crystal  symmetry  system  functional  result  measured
delta′-NbN  P6₃/mmc, No. 194  -  PBE  unit cell dimension a 2.983 Å; length of lattice vector c 5.562 Å; density 8.286 g/cm^3; average nearest-neighbor distance 2.213 Å; avg. distance from N to its 6 NNs 2.213 Å  a = 2.968, c = 5.548 Å (hexagonal); NbN (phase not stated): density 8.4 g/cm³ (298 K)
B20 MnSi (001)  P2₁3, No. 198  8.9-Å-thick slab  PBE  density of states within about 0.2 eV of the Fermi energy 0.538 states/eV per atom; spin polarization near EF -39.82 %; largest on-site spin moment 2.655 μB  -